{"formula": "freestanding ZrO2 membrane with (101) faces and 8 cation layers, derived from the polar oIII polymorph (Pca2_1)", "case": "c as the polar axis, biaxial strain of -1.5%, OH⁻/H⁺ adsorbed on the positive/negative polar surfaces, 1 each per 36 Å²", "xc": "r2SCAN+rVV10", "remark": "not checked against measurements", "effective co-ordination number of cation layer 1, counting inwards from the face with positive bound polarisation charge": 5.2, "effective co-ordination number of cation layer 2, counting inwards from the face with positive bound polarisation charge": 6.8, "effective co-ordination number of cation layer 3, counting inwards from the face with positive bound polarisation charge": 6.8, "effective co-ordination number of cation layer 4, counting inwards from the face with positive bound polarisation charge": 6.7, "effective co-ordination number of cation layer 5, counting inwards from the face with positive bound polarisation charge": 6.7, "effective co-ordination number of cation layer 6, counting inwards from the face with positive bound polarisation charge": 6.8}
{"formula": "freestanding HfO2 membrane with (110) faces and 8 cation layers, derived from the polar oIII polymorph (Pca2_1)", "case": "c as the polar axis, uptake of 5 H2O per surface in a 36 Å² cell", "xc": "r2SCAN+rVV10", "remark": "not checked against measurements; some molecules are loosely bound and turn easily; sensitive to the arrangement of H", "effective coordination number (ECoN) of cation layer 1 from the higher-vacuum-level surface": 6.8, "effective coordination number (ECoN) of cation layer 2 from the higher-vacuum-level surface": 6.6, "effective coordination number (ECoN) of cation layer 3 from the higher-vacuum-level surface": 6.8, "effective coordination number (ECoN) of cation layer 4 from the higher-vacuum-level surface": 6.8, "effective coordination number (ECoN) of cation layer 5 from the higher-vacuum-level surface": 6.8, "effective coordination number (ECoN) of cation layer 6 from the higher-vacuum-level surface": 6.8}